DFT results

Q: What does r2SCAN give for ZnAl2ZrN4 (P63mc)?
A: The total magnetic moment per atom is 0.0 μB/atom.

Q: What does PBE give for Rb2P3 (No. 69)?
A: The total magnetic moment per atom is 0.0 μB/atom.

Q: What does r2SCAN+U give for NaCaCo2F7 (Imma)?
A: The total magnetic moment per atom is 0.0 μB/atom.

Task: estimate the r2SCAN+rVV10 result for Fe2CoPt (No. 123).
Answer: total magnetic moment per atom 0.0 μB/atom

Q: What does r2SCAN give for Na3CaNi4O8 (No. 12) (remark: the magnetic order is undecided)?
A: The total magnetic moment per atom is 0.3 μB/atom.

Task: estimate the r2SCAN result for LaFe5O12 (No. 162).
Answer: total magnetic moment per atom 0.0 μB/atom

Q: What does r2SCAN+U give for FeO (No. 131)?
A: The total magnetic moment per atom is 0.0 μB/atom.

Task: estimate the r2SCAN result for Ti15N2 (No. 2).
Answer: total magnetic moment per atom 0.0 μB/atom

Task: estimate the r2SCAN+rVV10 result for La3HfSb5 (No. 162).
Answer: total magnetic moment per atom 0.0 μB/atom

Task: estimate the r2SCAN result for CaFeSi (No. 129).
Answer: total magnetic moment per atom 0.0 μB/atom

Q: What does r2SCAN give for Sr11Bi3N3Te2 (P4mm)?
A: The total magnetic moment per atom is 0.0 μB/atom.

Task: estimate the r2SCAN+rVV10 result for FeRhO3 (No. 148).
Answer: total magnetic moment per atom 0.0 μB/atom